DFT results

Q: What does LDA on r2SCAN+rVV10 geometries give for bulk tetragonal (P42/nmc) ZrO2 (remark: not checked against measurements)?
A: The energy above the bulk monoclinic (P21/c) polymorph is 54.7 meV per cation.